Simulation summary

diamond cubic Si (Fd-3m), S on Si's site next to a vacancy of Si, charge +1, spin 1/2, about Cs symmetry, nucleus: Si with 4 Si at 2.34 to 2.38 Å, 5.91 Å from the atom with the most spin, mean of 2 alike / HSE06 (remark: the isotropic part lacks core polarization) / principal ²⁹Si hyperfine value (smallest in size): -15.8 MHz / principal ²⁹Si hyperfine value (middle in size): -16.0 MHz / principal ²⁹Si hyperfine value (largest in size): -26.0 MHz